formula	symmetry	theory	elastic stiffness c44 [GPa]	ν (Hill average)	polycrystalline longitudinal sound velocity [km/s]	transverse elastic wave velocity in the polycrystal [km/s]	Debye temperature from elastic constants [K]
Co3Ni3Ru	R3m, rhombohedral	PET-OMat-S (machine-learned potential)	90.47	0.268	5.864	3.301	485.8
Fe2MnB2	P4/mbm	PBEsol	212.9	0.265	7.635	4.319	704.0